First-principles data

HSE06 run on bixbyite In2O3 (space group Ia-3), vacancy of O next to a vacancy of O, in its lowest form at each charge (remark: the pair may not be bound; not checked against measurements) finished: lowest principal value of the elastic dipole (positive if it expands the crystal) (charge +4, Fermi level at the valence band top) = 6.6 eV, middle principal value of the elastic dipole (positive if it expands the crystal) (charge +4, Fermi level at the valence band top) = 11.7 eV, highest principal value of the elastic dipole (positive if it expands the crystal) (charge +4, Fermi level at the valence band top) = 15.6 eV
DD-r²SCAN run on 4H-carborundum, As substitutional on Si neighboring a F substitutional on C, lowest-energy configuration for each charge state (remark: not checked against measurements) finished: lowest principal value of the elastic dipole (positive if it expands the crystal) (charge +2, Fermi level at the valence band top) = 1.1 eV, middle principal value of the elastic dipole (positive if it expands the crystal) (charge +2, Fermi level at the valence band top) = 8.3 eV, highest principal value of the elastic dipole (positive if it expands the crystal) (charge +2, Fermi level at the valence band top) = 22.7 eV
HSE06 run on monoclinic HfO2 (space group P21/c), Ir on Hf's site, in its lowest form at each charge (remark: the supercell may bias an open shell's anisotropy; not checked against measurements) finished: lowest principal value of the elastic dipole (positive if it expands the crystal) (charge 0) = -9.2 eV, middle principal value of the elastic dipole (positive if it expands the crystal) (charge 0) = -1.7 eV, highest principal value of the elastic dipole (positive if it expands the crystal) (charge 0) = 1.6 eV
DD-r²SCAN run on β-gallium sesquioxide, W substitutional on Ga, lowest-energy configuration for each charge state (remark: the supercell may bias an open shell's anisotropy; not checked against measurements) finished: lowest principal value of the elastic dipole (positive if it expands the crystal) (charge +1, Fermi level at the valence band top) = 5.4 eV, middle principal value of the elastic dipole (positive if it expands the crystal) (charge +1, Fermi level at the valence band top) = 6.6 eV, highest principal value of the elastic dipole (positive if it expands the crystal) (charge +1, Fermi level at the valence band top) = 9.7 eV
DD-r²SCAN run on diamond (carbon), substitutional N neighboring substitutional N, lowest-energy configuration for each charge state finished: lowest principal value of the elastic dipole (positive if it expands the crystal) (charge +1, Fermi level at the valence band top) = -5.8 eV, middle principal value of the elastic dipole (positive if it expands the crystal) (charge +1, Fermi level at the valence band top) = -5.8 eV, highest principal value of the elastic dipole (positive if it expands the crystal) (charge +1, Fermi level at the valence band top) = 19.4 eV
DD-r²SCAN run on hexagonal gallium mononitride, Mg substitutional on Ga neighboring a vacant N site, lowest-energy configuration for each charge state (remark: not checked against measurements) finished: lowest principal value of the elastic dipole (positive if it expands the crystal) (charge 0) = 0.5 eV, middle principal value of the elastic dipole (positive if it expands the crystal) (charge 0) = 0.5 eV, highest principal value of the elastic dipole (positive if it expands the crystal) (charge 0) = 1.0 eV
r2SCAN run on β-trisilicon tetranitride (space group P6₃/m, No. 176), Si antisite on the N site, lowest-energy configuration for each charge state (remark: the supercell may bias an open shell's anisotropy; not checked against measurements) finished: lowest principal value of the elastic dipole (positive if it expands the crystal) (charge +2, Fermi level at the valence band top) = 3.9 eV, middle principal value of the elastic dipole (positive if it expands the crystal) (charge +2, Fermi level at the valence band top) = 29.0 eV, highest principal value of the elastic dipole (positive if it expands the crystal) (charge +2, Fermi level at the valence band top) = 35.9 eV
r2SCAN run on c-elemental silicon, Ir in an interstitial position, lowest-energy configuration for each charge state (remark: the spin is unsure) finished: lowest principal value of the elastic dipole (positive if it expands the crystal) (charge +1, Fermi level at the valence band top) = 3.0 eV, middle principal value of the elastic dipole (positive if it expands the crystal) (charge +1, Fermi level at the valence band top) = 7.3 eV, highest principal value of the elastic dipole (positive if it expands the crystal) (charge +1, Fermi level at the valence band top) = 14.4 eV
HSE06 run on w-aluminium nitride, Mo in an interstitial position, lowest-energy structure on the migration pathway (remark: the supercell may bias an open shell's anisotropy; not checked against measurements) finished: lowest principal value of the elastic dipole (positive if it expands the crystal) (charge +2, Fermi level at the valence band top) = 11.2 eV, middle principal value of the elastic dipole (positive if it expands the crystal) (charge +2, Fermi level at the valence band top) = 20.3 eV, highest principal value of the elastic dipole (positive if it expands the crystal) (charge +2, Fermi level at the valence band top) = 26.8 eV
PBEsol run on α-Ti (space group P63/mmc), Mg on Ti's site (remark: this method missed its lab check) finished: lowest principal value of the elastic dipole (positive if it expands the crystal) = 1.8 eV, middle principal value of the elastic dipole (positive if it expands the crystal) = 1.8 eV, highest principal value of the elastic dipole (positive if it expands the crystal) = 2.7 eV
HSE06 run on hexagonal lanthanum sesquioxide, H in an interstitial position, lowest-energy structure on the migration pathway (remark: a rival form or path lies close; not checked against measurements) finished: lowest principal value of the elastic dipole (positive if it expands the crystal) (charge +1, Fermi level at the valence band top) = 1.7 eV, middle principal value of the elastic dipole (positive if it expands the crystal) (charge +1, Fermi level at the valence band top) = 4.7 eV, highest principal value of the elastic dipole (positive if it expands the crystal) (charge +1, Fermi level at the valence band top) = 8.5 eV
HSE06 run on indium gallium zinc oxide (space group P2/m, No. 10), N substitutional on O neighboring a vacant O site, cations ordered, energetically most favourable configuration at each charge (remark: not checked against measurements) finished: lowest principal value of the elastic dipole (positive if it expands the crystal) (charge -1, Fermi level at the valence band top) = -6.3 eV, middle principal value of the elastic dipole (positive if it expands the crystal) (charge -1, Fermi level at the valence band top) = -3.4 eV, highest principal value of the elastic dipole (positive if it expands the crystal) (charge -1, Fermi level at the valence band top) = -2.1 eV
r2SCAN run on ordered Hf₀.₅Zr₀.₅O₂ (space group Pc, No. 7), vacant O site, ordered alloy, ground-state structure in each charge state (remark: not checked against measurements) finished: lowest principal value of the elastic dipole (positive if it expands the crystal) (charge +2, Fermi level at the valence band top) = -4.7 eV, middle principal value of the elastic dipole (positive if it expands the crystal) (charge +2, Fermi level at the valence band top) = 3.7 eV, highest principal value of the elastic dipole (positive if it expands the crystal) (charge +2, Fermi level at the valence band top) = 5.1 eV
r2SCAN run on hcp Ru (space group P63/mmc), Ni on Ru's site next to a vacancy of Ru, in the lowest form on its migration path (remark: a rival form or path lies close; the same calculation in PBEsol missed its lab check) finished: lowest principal value of the elastic dipole (positive if it expands the crystal) = -14.8 eV, middle principal value of the elastic dipole (positive if it expands the crystal) = -14.7 eV, highest principal value of the elastic dipole (positive if it expands the crystal) = -10.8 eV
DD-r²SCAN run on theta-Al2O3 (space group C2/m), Si on Al's site next to a vacancy of O, in its lowest form at each charge (remark: not checked against measurements) finished: lowest principal value of the elastic dipole (positive if it expands the crystal) (charge +1, Fermi level at the valence band top) = -10.6 eV, middle principal value of the elastic dipole (positive if it expands the crystal) (charge +1, Fermi level at the valence band top) = -6.3 eV, highest principal value of the elastic dipole (positive if it expands the crystal) (charge +1, Fermi level at the valence band top) = 1.7 eV
HSE06 run on cubic Y2O3 (space group Ia-3), F on O's site next to N on O's site, in its lowest form at each charge (remark: the pair may not be bound; the supercell may bias an open shell's anisotropy; not checked against measurements) finished: lowest principal value of the elastic dipole (positive if it expands the crystal) (charge +3, Fermi level at the valence band top) = 2.4 eV, middle principal value of the elastic dipole (positive if it expands the crystal) (charge +3, Fermi level at the valence band top) = 7.5 eV, highest principal value of the elastic dipole (positive if it expands the crystal) (charge +3, Fermi level at the valence band top) = 12.9 eV
DD-r²SCAN run on rutile GeO2 (space group P42/mnm), Si on Ge's site next to a vacancy of Ge, in its lowest form at each charge (remark: the supercell may bias an open shell's anisotropy; not checked against measurements) finished: lowest principal value of the elastic dipole (positive if it expands the crystal) (charge -3, Fermi level at the valence band top) = -4.3 eV, middle principal value of the elastic dipole (positive if it expands the crystal) (charge -3, Fermi level at the valence band top) = 7.9 eV, highest principal value of the elastic dipole (positive if it expands the crystal) (charge -3, Fermi level at the valence band top) = 9.2 eV
HSE06 run on anatase TiO2 (space group I41/amd), Cr on Ti's site, in its lowest form at each charge (remark: the supercell may bias an open shell's anisotropy; not checked against measurements) finished: lowest principal value of the elastic dipole (positive if it expands the crystal) (charge +1, Fermi level at the valence band top) = -4.9 eV, middle principal value of the elastic dipole (positive if it expands the crystal) (charge +1, Fermi level at the valence band top) = -0.6 eV, highest principal value of the elastic dipole (positive if it expands the crystal) (charge +1, Fermi level at the valence band top) = 0.2 eV
DD-r²SCAN run on bromellite (beryllium monoxide), vacant Be site neighboring H in an interstitial position, lowest-energy configuration for each charge state (remark: not checked against measurements) finished: lowest principal value of the elastic dipole (positive if it expands the crystal) (charge 0) = 2.5 eV, middle principal value of the elastic dipole (positive if it expands the crystal) (charge 0) = 3.5 eV, highest principal value of the elastic dipole (positive if it expands the crystal) (charge 0) = 5.8 eV
RPBE run on θ-copper dialuminide, Cd substitutional on Cu (remark: not checked against measurements) finished: lowest principal value of the elastic dipole (positive if it expands the crystal) = 8.1 eV, middle principal value of the elastic dipole (positive if it expands the crystal) = 8.1 eV, highest principal value of the elastic dipole (positive if it expands the crystal) = 10.5 eV
HSE06 run on monoclinic zirconium(IV) oxide, Ba substitutional on Zr, lowest-energy configuration for each charge state (remark: not checked against measurements) finished: lowest principal value of the elastic dipole (positive if it expands the crystal) (charge -2, Fermi level at the valence band top) = 15.4 eV, middle principal value of the elastic dipole (positive if it expands the crystal) (charge -2, Fermi level at the valence band top) = 27.2 eV, highest principal value of the elastic dipole (positive if it expands the crystal) (charge -2, Fermi level at the valence band top) = 36.3 eV
r2SCAN run on L12 scandium trialuminide, W substitutional on Al (remark: not checked against measurements) finished: lowest principal value of the elastic dipole (positive if it expands the crystal) = -0.3 eV, middle principal value of the elastic dipole (positive if it expands the crystal) = -0.3 eV, highest principal value of the elastic dipole (positive if it expands the crystal) = 4.8 eV
r2SCAN run on c-boron nitride, C substitutional on B neighboring H in an interstitial position, lowest-energy configuration for each charge state (remark: not checked against measurements) finished: lowest principal value of the elastic dipole (positive if it expands the crystal) (charge 0) = -0.8 eV, middle principal value of the elastic dipole (positive if it expands the crystal) (charge 0) = -0.8 eV, highest principal value of the elastic dipole (positive if it expands the crystal) (charge 0) = 37.6 eV